monoclinic hafnium oxide in P2₁/c, complex of a Sn dopant on a Hf site and a Sn dopant on a Hf site, charge -1, spin 1/2, about C1 symmetry, nucleus: Sn with 6 O at 2.03 to 2.21 Å, part of the defect, 4.0 Å from the atom with the most spin / DFT-HSE06 (remark: this charge is never the stable one) / Voronoi atomic spin population ρ: 0.012 electrons / spin-up minus spin-down s occupation in the atom's PAW sphere: 0.014 electrons / net p-electron spin within the atom's projector augmented-wave sphere: 0.003 electrons
amorphous GaZnO_x (Ga/Zn = 1/1), O atom (neighbours Ga at 1.85 Å (which has 4 O), Ga at 1.91 Å (4 O), Zn at 2.11 Å (4 O); 1.55 Å from the defect) at an O vacancy (charge +2; the missing O was bonded to 2 Ga and 2 Zn; nearest metals Ga at 1.8 Å, Ga at 2.0 Å, Zn at 2.1 Å, Zn at 2.6 Å and Zn at 3.4 Å) / r2SCAN ΔSCF (remark: not checked against measurements; a learned potential made the glass; without the cell's charged background, about 0.2 eV higher per unit of positive charge) / ΔBE(O 1s) relative to the O mean in the defect-free film: 0.55 eV
Rh in Fm-3m, in uniaxial strain normal to (110), lateral lattice held / DFT-r2SCAN (remark: not checked against measurements; run without spin, though a magnetic state lies lower at the highest stress; in r2SCAN an instability sets in before the peak) / ideal strength under uniaxial strain (first maximum of the true stress): 36.0 GPa / engineering strain corresponding to the ideal tensile strength: 45 % / ideal strength σ_max normalised to the longitudinal elastic modulus: 0.069
H/Si(111), reaction GeH3SiH3(g) + H* → SiH3* + GeH4(g) (exchange with a surface group; the molecule's Si atom gives one of its own H atoms to the leaving group, and takes the surface's) at a surface Si atom, 1.15 nm² supercell / r2SCAN+rVV10 (remark: its k-points omit Γ, so the gap may be too wide) / post-reaction slab LUMO (vs. vacuum, any volatile product removed): -3.74 eV